DFT results

Crystal & Space group & Functional & Remark & Energy of mixing from BeZnTe2 and BeZnSe2 in the I-42d structure [meV/atom] \\
\hline
ordered BeZnTe0.5Se1.5 & #5 & PBEsol+D3 & doubtful: it includes the strain energy of another functional's geometry & 17.24 \\